Computed values

## Fe₆PdNi₅ in Cmmm
HSE12s results
mean density of states in a window of roughly ±0.4 eV centred on E_F: 0.360 states/eV per atom

## TiNb₂Mo₄Al in R3̄m, Re(Mo) center (14-fold site), 1 of 16 replaced
DFT-HSE06 results
mean density of states in a window of roughly ±0.4 eV centred on E_F: 0.727 states/eV per atom